Computed values

CaZn2PBr3 [Pm, no. 6] was studied in HSE06 hybrid DFT, where its calculated bandgap energy equals 2.71 eV.

Within DFT (PBEsol), Pt2SSe [P-4m2] (-1% uniaxial strain along [110]) is found to have a strain energy of 0.240 meV per atom and a σ (uniaxial, tension positive) of -0.321 GPa.

rutile vanadium dioxide [P4_2/mnm, no. 136] (at p = 5 GPa) was studied in HSE12s, where its magnetic moment per atom equals 0.33 Bohr magnetons per atom.

Within r²SCAN+rVV10+SOC, Ga3N2As [P3m1, no. 156] (+2% biaxial strain parallel to (10-10)) (remark: doubtful) is found to have a strain energy of 8.766 meV per atom.

MgMoCu2 [P4/mmm, no. 123] was studied in DFT (PBEsol), where its c13 equals 110.9 GPa, its c33 equals 169.2 GPa, its c44 equals 105.6 GPa, its Drude plasma energy ħω_p averaged over directions equals 6.027 eV, its ħω_p,ab equals 6.843 eV and its c-axis unscreened plasma energy equals 3.915 eV.

In2AlPSb2 [Cm] was studied in HSE06 hybrid DFT, where its shortest Sb–X distance (X in the first shell) equals 2.671 Å and its maximum first-shell bond length around antimony equals 2.829 Å.

Within r2SCAN meta-GGA, RbCa2TaO5 [Immm, no. 71] (remark: without LO-TO splitting) is found to have a highest-frequency Γ mode without LO–TO splitting of 737 cm⁻¹.

Cr2CoAl3 [P4/mmm, no. 123] was studied in HISS (remark: not the ground state; doubtful: it relaxed to a cell whose proportions differ from the given one's by over 8%), where its calculated bandgap energy equals 0.00 eV.

AgNi2Ga [P4/mmm, no. 123] was studied in PET-OMat-S (machine-learned potential), where its V/N equals 13.2 A^3/atom.

Within AM05, Hf5Co [P4/mmm, no. 123] is found to have a mean density of states in a window of roughly ±0.2 eV centred on EF of 1.031 states/eV per atom.

Within DFT (PBEsol), LuMg5Pd3Zn3 [Imm2, no. 44] is found to have a V/N of 16.9 A^3/atom.

TiMoPt6 [P4/mmm, no. 123] was studied in DFT (PBEsol), where its bulk modulus B equals 274 GPa.

HfGeN2O [I4mm, no. 107] was studied in DFT (PBEsol), where its enthalpy of formation equals -1.19 eV atom⁻¹.

Within DFT-LDA, CsRb3Tl2Ag2Te4 [Pm, no. 6] is found to have an enthalpy of formation of -0.61 eV atom⁻¹.

Ba3SrAg4Se6 [Cm] (-1.5% biaxial strain in the (100) plane, other dimensions held) was studied in HSE06 hybrid DFT, where its lowest ω_opt(Γ) (< 0 if imaginary) equals 39.91 cm⁻¹.

Within MACE-MPA-0 (machine-learned potential), Ag2CdGeSeTe3 [Cm] (+2% uniaxial strain along [100]) is found to have a strain energy of 1.203 meV per atom and a σ (uniaxial, tension positive) of 0.607 GPa.